We ran PET-OMat-S (machine-learned potential) on Co4Ga3Mg (R-3m) and found that its mean atomic volume is 12.2 Å^3/atom.
When O8SiSnSr4 (F222) is calculated with MACE-MPA-0 (machine-learned potential), the mean atomic volume is 17.0 Å^3/atom.